{"compound": "a-In-Ga-O (cation ratio In:Ga = 1:2)", "system": "Ga atom (bonded to 4 O; to 5 O without the defect; 1.86 Å from the defect) at an O vacancy (charge 0; the missing O was bonded to 1 In and 2 Ga; nearest metals Ga at 1.6 Å, In at 1.7 Å, Ga at 1.9 Å, Ga at 3.0 Å and Ga at 3.4 Å)", "method": "LAK on r2SCAN geometries", "remark": "such values missed their lab check; a learned potential made the glass", "quadrupole coupling C_Q of ⁷¹Ga [MHz]": -15.8}
{"compound": "SiHI2 on Si-terminated C54 TiSi2(111) with preadsorbed C6H6 (1.7 nm⁻²)", "system": "1.82 nm² cell", "method": "rev-vdW-DF2", "net Bader charge on the adsorbate [e]": -0.51, "work function change on adsorption [eV]": 0.48, "highest harmonic wavenumber of the adsorbate [cm-1]": 2053}
{"compound": "scission of surface-bound COH into surface-bound OH and a carbon adatom on the Al termination of Ni2Al3(10-11)", "method": "RPBE//rev-vdW-DF2", "remark": "not checked against measurements", "reaction energy (each species adsorbed separately) [eV]": -2.19}
{"compound": "cubic In2O3 (space group Ia-3) in which Ti replaces 1.56% of the In atoms (4.8×10²⁰ cm⁻³)", "system": "periodic array of neutral dopants, site beside 6 O, at the undoped r2SCAN lattice, site symmetry 2, no spin-orbit coupling", "method": "LAK on r2SCAN geometries", "remark": "the same calculation in HSE06 missed its lab check; another form is close in energy, and other methods may prefer it", "Fermi level above the valence band edge [eV]": 2.746, "rise of the absorption edge [eV]": 0.838, "optical effective mass of the electrons [m_e]": 0.344, "unscreened plasma energy [eV]": 1.38}
{"compound": "amorphous In-Ga-Zn-O (In:Ga:Zn = 1:1:4)", "system": "In atom (with a share of the trapped electrons; neighbours O at 2.10, 2.17, 2.25 and 2.38 Å; nearest metal In at 2.81 Å; 2.42 Å from the defect) at an O vacancy holding one H (charge -1; as H on metal; the missing O was bonded to 1 In, 1 Ga and 2 Zn; nearest metals Ga at 1.9 Å, Zn at 2.1 Å, In at 2.4 Å, Zn at 2.6 Å and In at 3.3 Å)", "method": "LAK on r2SCAN geometries", "remark": "such values missed their lab check, which had only other elements; a learned potential made the glass; it may ionize in a larger cell; metals trap two of the electrons, and in HSE06 such forms are almost never as stable as charge +1; the sign means little, as η is near 1", "quadrupole coupling C_Q of ¹¹⁵In [MHz]": -320, "field-gradient asymmetry η": 1}
{"compound": "reaction Si2Cl6* → 2 SiCl3* on Ni/Si-terminated NiSi(111) precovered with 7.8 Ni per nm²", "system": "1.16 nm² cell", "method": "optB88-vdW//rev-vdW-DF2", "remark": "the same calculation in rev-vdW-DF2 missed its lab check on clean surfaces' barriers; an adsorbed state may be short-lived; the path may rise further; only an estimate, as no saddle converged; the top lies below the separated reactants or products", "activation barrier from the adsorbed reactant [eV]": -0.02}
{"compound": "non-polar orthorhombic (Pbcn) HfO2 with Ti on 6.25% of the cation sites", "system": "clamped to the polar phase's (001) plane at +2% biaxial strain, in its own lowest orientation, one quasi-random Hf30Ti2O64 cell", "method": "PBEsol", "remark": "not checked against measurements", "shortest edge of the pseudocubic cell [Å]": 5.098, "middle edge of the pseudocubic cell [Å]": 5.323, "longest edge of the pseudocubic cell [Å]": 5.506}
{"compound": "amorphous In-Ga-Zn oxide (In:Ga:Zn = 3:1:1)", "system": "In atom (bonded to 6 O; 3.95 Å from the defect) at interstitial H (charge -1; as H on metal; nearest metals Zn at 1.6 Å, In at 1.9 Å, In at 2.3 Å, Zn at 3.0 Å and Zn at 3.5 Å)", "method": "r²SCAN", "remark": "such values missed their lab check, which had only other elements; a learned potential made the glass; usually not the lowest form at this charge", "quadrupole coupling C_Q of ¹¹⁵In [MHz]": -130, "field-gradient asymmetry η": 0.71}
{"compound": "Ge(111) surface", "space_group": "Fd-3m", "system": "29.5 Å slab, cut between atomic planes 2.46 Å apart, reconstructed in a cell of 4.02 × 6.96 Å, on one of the slab's two faces, for the Ge atom 1.48 Å below the outermost atom", "method": "r²SCAN", "Bader charge [e]": 0.02, "shortest Ge-Ge distance [Å]": 2.467}
{"compound": "GaN", "system": "Ge–Fe defect pair (GeGa–FeGa), charge 0, spin 2, about C1 symmetry, nucleus: Ge with 4 N at 1.83 to 1.89 Å, part of the defect, 3.22 Å from the atom with the most spin", "method": "DD-PBE0 on HSE06 geometries", "remark": "the isotropic part lacks core polarization", "isotropic ⁷³Ge hyperfine coupling a [MHz]": 0.16, "axial ⁷³Ge hyperfine coupling b (A∥ = a + 2b) [MHz]": -0.06}
{"compound": "reactant complex of the gas-phase abstraction Pt(CH3)2(cod) + F → Pt(cyclo[CH2CH2CHCHCH2CHCHCH])(CH3)2 + HF", "system": "doublet; cod: 1,5-cyclooctadiene", "method": "ωB97X-D3(BJ)", "C-H distance (bond that the reaction breaks) [Å]": 1.10, "C-H Mayer bond order (bond that the reaction breaks)": 0.92, "F-H distance (bond that the reaction forms) [Å]": 2.37, "F-H Mayer bond order (bond that the reaction forms)": 0.00}
{"compound": "amorphous In-Ga-Zn-O (In:Ga:Zn = 1:2:1)", "system": "O atom (bonded to 2 In and 1 Ga at 1.83 to 2.18 Å), defect-free, quenched sample 5", "method": "r²SCAN", "remark": "such values missed their lab check; a learned potential made the glass", "quadrupole coupling C_Q of ¹⁷O [MHz]": 4.61, "field-gradient asymmetry η": 0.69}
{"compound": "amorphous In-Ga-Zn-O (In:Ga:Zn = 3:1:2)", "system": "O atom (neighbours Ga at 1.92 Å (which has 5 O), Zn at 2.07 Å (4 O), In at 2.12 Å (4 O), Zn at 2.25 Å (5 O); 3.31 Å from the defect) at an O vacancy (charge 0; the missing O was bonded to 3 In; nearest metals In at 1.9 Å, In at 1.9 Å, In at 2.3 Å, Zn at 3.5 Å and Zn at 3.5 Å), 1 eV broadening, energy scale calibrated to ZnO's measured peak", "method": "LAK with a full core hole on r2SCAN geometries", "remark": "such values missed their lab check; a learned potential made the glass", "onset of the O K-edge absorption (where the cross-section reaches 0.25 Mb) [eV]": 531.28, "centroid of the O K-edge absorption (over 528 to 548 eV) [eV]": 538.20, "peak energy of the O K-edge absorption (1st of 4 peaks) [eV]": 531.7, "peak energy of the O K-edge absorption (2nd of 4 peaks) [eV]": 535.1, "peak energy of the O K-edge absorption (3rd of 4 peaks) [eV]": 539.9, "peak energy of the O K-edge absorption (4th of 4 peaks) [eV]": 546.4}
{"compound": "clean (10-10) facet of AlN", "system": "ordered monolayer of the alcohol C12H26O (R-OH → RO* + H*, R = dodecyl, H* on a surface anion), 4.32 molecules per nm², 2 per cell", "method": "r2SCAN+rVV10 on rev-vdW-DF2 geometries", "remark": "this kind of calculation missed its lab check; such changes were mostly too negative", "change in work function on coating (the step in the vacuum level, with no band bending) [eV]": -0.11}
{"compound": "TiN(001)/amorphous Ta2O5/TiN(001) with an excess of 5.2 O atoms nm⁻²", "system": "O atom (bonded to 1 Al at 1.79 Å and 1 Ta at 1.87 Å with an angle of 144°; bonded to the added Al; 2.0 Å into the amorphous Ta2O5 from the electrode's outer plane) at Al on Ti's site (0.3 Å outside the electrode's outer plane) in a stack", "method": "PBEsol ΔSCF on r2SCAN geometries", "remark": "atoms' shifts narrowly missed their lab check; one small model of the interface; the oxide's binding energies are probably too high", "core-level O 1s binding energy (from the Fermi level, calibrated to one measured line) [eV]": 529.90}
{"compound": "gaseous PtHMe(cod)", "system": "name: (1,5-cyclooctadiene)hydrido(methyl)platinum", "method": "PBE0-D3(BJ)//ωB97X-D3(BJ)", "remark": "not checked against measurements; the ion is at best metastable", "anion vertical detachment energy [eV]": 0.22}